First-principles data

Task: estimate the SevenNet-l3i5 (machine-learned potential) result for MnCoZn2 (I4/mmm, No. 139) (remark: doubtful: it relaxed to a cell whose proportions differ from the given one's by over 8%).
Answer: lowest q = 0 optical phonon frequency ν_opt (minus sign if imaginary) 146.7 1/cm

Task: estimate the MEAM (force field) result for CoNi3 (P4/mmm, No. 123).
Answer: lowest q = 0 optical phonon frequency ν_opt (minus sign if imaginary) 150.0 1/cm

Q: What does GGA-PBEsol give for NiAgCu2Al6 (Cm, No. 8)?
A: The lowest q = 0 optical phonon frequency ν_opt (minus sign if imaginary) is 94.43 1/cm.

Task: estimate the GGA-PBEsol result for RuFeIr4 (Pmmm, No. 47).
Answer: lowest q = 0 optical phonon frequency ν_opt (minus sign if imaginary) 89.08 1/cm

Task: estimate the SevenNet-l3i5 (machine-learned potential) result for NiCuAl (Cmcm) (remark: doubtful: it relaxed to a cell whose proportions differ from the given one's by over 8%).
Answer: lowest q = 0 optical phonon frequency ν_opt (minus sign if imaginary) 47.52 1/cm

Task: estimate the GGA-PBEsol result for Mn4CuAl5 (P4/mmm, No. 123).
Answer: lowest q = 0 optical phonon frequency ν_opt (minus sign if imaginary) 90.91 1/cm

Task: estimate the SevenNet-l3i5 (machine-learned potential) result for Mg4GaSn (P4/mmm).
Answer: lowest q = 0 optical phonon frequency ν_opt (minus sign if imaginary) 79.67 1/cm

Task: estimate the GGA-PBEsol result for Ta3WC3 (R3m, No. 160).
Answer: lowest q = 0 optical phonon frequency ν_opt (minus sign if imaginary) 69.92 1/cm

Q: What does GGA-PBEsol give for Fr2KAlCl6 (Fm-3m, No. 225)?
A: The lowest q = 0 optical phonon frequency ν_opt (minus sign if imaginary) is 34.43 1/cm, the mean high-frequency relative permittivity is 2.882, the n∞ (orientational average) is 1.698 and the refractive index difference ne − no is 0.000.

Task: estimate the SevenNet-0 (machine-learned potential) result for NaGaSi (P63/mmc, No. 194).
Answer: lowest q = 0 optical phonon frequency ν_opt (minus sign if imaginary) 37.62 1/cm

Task: estimate the PET-OMAD-S (machine-learned potential) result for LaRuIrP2 (P4/nmm, No. 129).
Answer: lowest q = 0 optical phonon frequency ν_opt (minus sign if imaginary) 77.61 1/cm

Q: What does Stillinger-Weber (force field) give for HgZnSe2 (Pna21, No. 33)?
A: The lowest q = 0 optical phonon frequency ν_opt (minus sign if imaginary) is 53.53 1/cm.